{"compound": "C", "space_group": "Fd-3m", "system": "Ag on C's site, in its lowest form at each charge", "method": "DD-r²SCAN", "remark": "the spin is unsure", "ΔV_rel (q = -1, EF = EV) [Å^3]": 14.3, "defect relaxation volume in charge state -1 at EF = E_CBM [Å^3]": 13.5, "gradient of formation energy against tensile biaxial strain, (001) plane, charge -1, p-type limit (EF at VBM) [meV/%]": -750, "strain derivative of the defect formation energy for uniaxial stress along [110] (tensile strain positive), charge state -1, EF at the VBM, minimum over defect orientations [meV/%]": -419, "strain coefficient of the formation energy (tension positive) for uniaxial loading along [110] with free lateral relaxation, most positive over orientations, charge -1, Fermi level at EV [meV/%]": -324}
{"compound": "non-crystalline SiO2 with 4.1 surface OH groups per square nanometer", "system": "reaction triazole → C2H2N3* + H* (by N-H scission, opening one of the surface's Si-O bonds; triazole = 1,2,4-triazole), A = 1.45 nm² per cell", "method": "r²SCAN+rVV10", "remark": "this method missed its lab check on barriers; one patch of a glass that a learned potential made; the slab has a lower form", "activation barrier from the adsorbed state [eV]": 1.51, "apparent barrier (transition state vs. separated reactants) [eV]": 0.26}
{"compound": "gas-phase reaction SiMe3(GeH3) → SiMe3 + GeH3", "method": "ωB97M-V//PBE0-D3(BJ)", "bond dissociation energy at 298 K (as an enthalpy) [kJ mol⁻¹]": 316.5, "Gibbs free energy of reaction at 298 K and 1 bar [kJ mol⁻¹]": 268, "Gibbs free energy of reaction at 500 K and 1 bar [kJ mol⁻¹]": 234, "Gibbs free energy of reaction at 700 K and 1 bar [kJ mol⁻¹]": 201}
{"compound": "the gas-phase ligand exchange Ni(CH2CHCH2)2 + Al(CH3)3 → Ni(CH2CHCH2)(CH3) + Al(CH2CHCH2)(CH3)2", "method": "collision-limit rate theory on PW6B95-D3(BJ)//ωB97X-D3(BJ)", "remark": "not checked against measurements; no saddle was found, and the real rate may be far lower; one step's saddle wasn't found in DFT", "decadic logarithm of an upper limit on the reaction rate constant in cm³ per molecule per second at 100 °C in the high-pressure limit": -26.8, "decadic logarithm of an upper limit on the reaction rate constant in cm³ per molecule per second at 200 °C in the high-pressure limit": -22.7, "decadic logarithm of an upper limit on the reaction rate constant in cm³ per molecule per second at 300 °C in the high-pressure limit": -19.9, "decadic logarithm of an upper limit on the reaction rate constant in cm³ per molecule per second at 400 °C in the high-pressure limit": -18.0}
{"compound": "layer of atomic H on the Ru(0001) surface", "system": "H at a coverage of 10.5 × 10¹⁸ atoms m⁻²", "method": "RPBE on rescaled rev-vdW-DF2 geometries", "remark": "the same calculation in rev-vdW-DF2 missed its lab check on pure metals; metastable, as a structure with another adatom moved lies lower", "mean adsorption energy per H atom (H taken from gaseous ½ H2, negative if exothermic) [eV]": -0.41}
{"compound": "gas-phase reaction FeCpMe(CO)2 → FeCpMe(CO) + CO", "method": "ωB97M-V//PBE0-D3(BJ)", "remark": "this method missed its lab check; unsure, as CCSD(T) disagrees", "bond dissociation energy at 298 K (as an enthalpy) [kJ mol⁻¹]": 110.9, "Gibbs free energy of reaction at 298 K and 1 bar [kJ mol⁻¹]": 56, "Gibbs free energy of reaction at 500 K and 1 bar [kJ mol⁻¹]": 18, "Gibbs free energy of reaction at 700 K and 1 bar [kJ mol⁻¹]": -19}
{"compound": "ZrCp(NMe2)3 adsorbed on bare Rh(111)", "system": "molecular adsorption, coverage 1.01 nm⁻²", "method": "vdW-DF2", "remark": "the same calculation in r2SCAN+rVV10 missed its lab check", "E_slab+ads − E_slab − E_ads,free [eV]": -1.65}
{"compound": "amorphous In-Ga-Zn oxide (In:Ga:Zn = 1:4:1)", "system": "H atom (neighbours Ga at 1.53 Å (which has 4 O); nearest O at 2.70 and 2.73 Å; H at 2.10 Å) at an O vacancy holding two H (charge 0; as two H on metals; the missing O was bonded to 1 In and 2 Ga; nearest metals Ga at 2.1 Å, Ga at 2.4 Å, In at 2.5 Å, Ga at 2.9 Å and Ga at 3.3 Å)", "method": "LAK on r²SCAN geometries", "remark": "such values missed their lab check, which had only other elements; a learned potential made the glass", "quadrupolar coupling C_Q(²H) [MHz]": 0.087, "quadrupolar asymmetry parameter ηQ": 0.05}
{"compound": "SiH2(NEt2)2 adsorbed on bare TiN(100)", "system": "molecular adsorption, coverage 0.56 nm⁻²", "method": "r²SCAN+rVV10", "substrate deformation energy E_def,sub [eV]": 0.39, "adsorbate contribution to the deformation energy [eV]": 2.12, "interaction energy of the deformed adsorbate and surface [eV]": -5.14, "nonlocal dispersion contribution to the adsorption energy [eV]": -0.99}
{"compound": "ClF3 adsorbed on single-layer MoS2 without a substrate", "system": "molecular adsorption, coverage 0.72 nm⁻²", "method": "RPBE-D3//r²SCAN+rVV10", "remark": "not checked against measurements", "E_slab+ads − E_slab − E_ads,free [eV]": -0.33}
{"compound": "isolated neutral He–Ti atom pair", "system": "lowest-energy electronic solution found, interaction potential in units of the bare nucleus–nucleus Coulomb energy", "method": "scalar-relativistic r²SCAN", "remark": "not checked against measurements; r2SCAN's free Ti atom has a configuration that isn't the lowest in CCSD(T)", "screening function χ at an internuclear separation of 0.45 Å": 0.124, "screening function χ at an internuclear separation of 0.5 Å": 0.103, "screening function χ at an internuclear separation of 0.6 Å": 0.0729, "screening function χ at an internuclear separation of 0.7 Å": 0.0540, "screening function χ at an internuclear separation of 0.8 Å": 0.0405, "screening function χ at an internuclear separation of 0.9 Å": 0.0302}
{"compound": "(112) tetragonal Al3Zr surface", "space_group": "I4/mmm", "system": "outer planes as cut: AlZr/Al2/AlZr/Al2 at depths of 0.0/0.7/1.3/2.0 Å, axes: 4.0 × 4.0 × 17.3 Å", "method": "optB88-vdW//rev-vdW-DF2", "remark": "not checked against measurements", "WF [eV]": 4.18, "experiment": "Al3Zr (phase not stated): work function 3.31 eV (1400 K, approximate)"}
{"compound": "the reaction Ta(CH3)Cl4* + H* → TaCl4* + CH4* on Al-terminated Al3Ta(110)", "method": "RPBE//rev-vdW-DF2", "remark": "a lower minimum lies just before the saddle", "ETS − EIS, with the reactants adsorbed separately as the initial state [eV]": 0.49}
{"compound": "reactant complex of the gas-phase reaction CoCp(CO) + Si(OH)(OSiH3)3 → CoH(OSi(OSiH3)3)Cp(CO)", "system": "triplet; second reactant: a molecular model of a lone silanol; surface modeled: silica", "method": "PW6B95-D3(BJ)//ωB97X-D3(BJ)", "remark": "not checked against measurements", "298 K enthalpy referenced to the isolated reactants [kJ mol⁻¹]": -48.7}
{"compound": "barium-doped tetragonal Hf0.5Zr0.5O2 (space group P42/nmc) with Ba on 6.25% of its cation sites and compensating vacancies on 3.12% of its O sites", "system": "epitaxially strained to the (111) plane of the polar phase at +2% biaxial strain, in its own lowest-energy orientation, single Hf15Zr15Ba2O62 SQS", "method": "r²SCAN+rVV10", "remark": "not checked against measurements; the tetragonal cell is distorted, and is tetragonal only on average", "direction-averaged optical permittivity": 4.80}
{"compound": "a-InGaZnO4 obtained at a quenching rate of 270 K ps⁻¹", "system": "Ga atom (neighbours O at 1.82, 1.85 and 1.88 Å; H at 1.57 Å; nearest metal Ga at 2.98 Å; 1.57 Å from the defect) at interstitial H (charge -1; as H on metal; nearest metals Ga at 1.6 Å, Ga at 2.3 Å, In at 2.5 Å, Ga at 3.0 Å and Ga at 3.2 Å)", "method": "HSE06 on r²SCAN geometries", "remark": "such values missed their lab check; a learned potential made the glass; usually not the lowest form at this charge", "⁷¹Ga quadrupole coupling constant (C_Q) [MHz]": -15.5, "quadrupolar asymmetry parameter ηQ": 0.36}
{"compound": "dissociative electron ionisation of isolated V(NH2)2 (products: V(NH2), NH2⁺, 2 e⁻)", "method": "PBE0-D3(BJ)//ωB97X-D3(BJ)", "remark": "not checked against measurements", "thermodynamic threshold (T = 0 K) [eV]": 14.68}
{"compound": "[Cu(C4H4NO2)(H2O)] in aqueous solution", "system": "linear, singlet, ligand bound by 1 amide N; ligand, in any protonation state: succinimidate", "method": "ωB97M-V/SMD//B3LYP-D4 with 12 explicit outer waters", "summed IAO partial charge of the outer waters [e]": 0.01}
{"compound": "isolated neutral Y–Hg atom pair", "system": "most stable electronic state found", "method": "scalar-relativistic r²SCAN", "HOMO eigenvalue at an interatomic distance of 0.35 Å [eV]": -3.86, "HOMO eigenvalue at an interatomic distance of 0.4 Å [eV]": -1.77, "HOMO eigenvalue at an interatomic distance of 0.45 Å [eV]": -2.92, "HOMO eigenvalue at an interatomic distance of 0.5 Å [eV]": -3.58, "HOMO eigenvalue at an interatomic distance of 0.6 Å [eV]": -2.72, "HOMO eigenvalue at an interatomic distance of 0.7 Å [eV]": -3.06}
{"compound": "gas-phase reaction Si(NMe2)3(NEt2) → SiH(NMe2)3 + EtN=CHMe", "method": "PBE0-D3(BJ)", "remark": "not checked against measurements", "one-step enthalpic barrier at 298 K [kJ mol⁻¹]": 299.4, "STS − S_reactants at 298 K and 1 bar, single step [J/(mol K)]": -16}
{"compound": "sapphire (Al2O3)", "system": "Mg(Al)–H(i), charge +2, C1 symmetry, local vibrational mode: the 3rd highest of 3, a bend or wag of H across its bond to O", "method": "r²SCAN", "fractional contribution of the defect's hydrogen atom to the kinetic energy of the mode": 0.91, "mode kinetic energy fraction on O at 1.00 Å from the defect's H": 0.05, "angle between the c axis and the displacement of the defect H atom [deg]": 81}
{"compound": "monoclinic (P21/c) ZrO2 with La on 12.5% of the cation sites and compensating vacancies on 3.12% of the O sites, with the dopants filling adjacent cation planes in turn, normal to the polar phase's a axis", "system": "stress-free, Zr28La4O62 cell", "method": "DFT-LDA", "remark": "not checked against measurements", "smallest pseudocubic lattice constant [Å]": 5.166, "bpc (apc ≤ bpc ≤ cpc) [Å]": 5.179, "longest cell edge in the pseudocubic setting [Å]": 5.309}
{"compound": "cyclo[C(CHCH)CHCHCHCH]_ad + O_ad → cyclo[C(CHC)CHCHCHCH]_ad + OH_ad on the (0001) surface of Co", "method": "RPBE//rev-vdW-DF2", "remark": "not checked against measurements", "surface reaction energy ΔE, each adsorbate in its own cell [eV]": 0.27}
{"compound": "gas-phase dissociative ionization e⁻ + Co(acac)2 → Co(acac) + acac⁺ (rearranged) + 2 e⁻", "system": "acac: acetylacetonato", "method": "B2GP-PLYP-D3(BJ)//ωB97X-D3(BJ)", "remark": "not checked against measurements; spin-contaminated; an electronic state is unsure", "thermodynamic threshold (T = 0 K) [eV]": 13.46}